Calculations on RhCo2Sn (P4/mmm) with MACE-MPA-0 (machine-learned potential) yield a volume of 14 Å³ per atom. Calculations on AlRuGa (Pmmm) with r2SCAN yield a phonon-limited resistivity at 300 K of 8 μΩ cm.